Simulation summary

Within r2SCAN meta-GGA, a neutral vacancy on the arsenic sublattice (VAs) in Ga4AsBi3 (P-43m) (cell size N_atoms = 32) is found to have an avg. 1NN radial relaxation around the defect (+ outward, − inward) of -0.732 Å and a largest displacement magnitude among host-lattice atoms of 0.732 Å.